rhombohedral AlCdInO$_{4}$ (No. 160), 7.5 GPa | PET-OMat-S (machine-learned potential) (remark: without LO-TO splitting) | highest zone-center phonon 700 cm-1
monoclinic ordered Sn$_{0.5}$Ge$_{0.25}$Si$_{0.25}$O$_{2}$ (No. 10) | DFT-PBEsol (remark: without LO-TO splitting) | highest zone-center phonon 837 cm-1
MgGeN2 (P3m1) | DFT-PBEsol (remark: without LO-TO splitting) | highest zone-center phonon 817 cm-1
Pb2HfNbO6 (P4/mmm) | MACE-MPA-0 (machine-learned potential) (remark: without LO-TO splitting) | highest zone-center phonon 628 cm-1
trigonal GaAl$_{2}$As$_{3}$ (No. 156), -1.6% axial strain in the [1-100] direction | DFT-PBEsol (remark: without LO-TO splitting) | highest zone-center phonon 371 cm-1
trigonal ordered Sn$_{1.5}$Ge$_{0.5}$C (No. 156) | PET-OMAD-S (machine-learned potential) (remark: without LO-TO splitting) | highest zone-center phonon 624 cm-1
cubic NaAg$_{2}$ (No. 227), 2.5 GPa | DFT-PBE (remark: doubtful; without LO-TO splitting) | highest zone-center phonon 225 cm-1
tetragonal ordered Sc$_{0.5}$In$_{0.5}$N (No. 123), +3.6% axial strain in the [110] direction | DFT-r2SCAN (remark: without LO-TO splitting) | highest zone-center phonon 540 cm-1
tetragonal Ba$_{2}$TiVO$_{6}$ (No. 123) | SevenNet-l3i5 (machine-learned potential) (remark: without LO-TO splitting) | highest zone-center phonon 524 cm-1
hexagonal Cu$_{6}$GaBi (No. 187) | PET-OMat-S (machine-learned potential) (remark: without LO-TO splitting) | highest zone-center phonon 209 cm-1
wurtzite cadmium selenide, under biaxial strain of +1.5% in the (0001) plane | SevenNet-0+D3(BJ) (machine-learned potential) (remark: without LO-TO splitting) | highest zone-center phonon 177 cm-1
YSc2InN4 (P4mm), -2.25% biaxial strain in the (001) plane | DFT-PBEsol (remark: without LO-TO splitting) | highest zone-center phonon 592 cm-1